With optB88-vdW//rev-vdW-DF2, we obtain for CH2CCHC(CH)O adsorbed on the Al/Ru-terminated RuAl(110) surface (remark: the same calculation in rev-vdW-DF2 missed its lab check) a formation energy referenced to gas-phase CH4, H2O and H2 of 5.19 eV.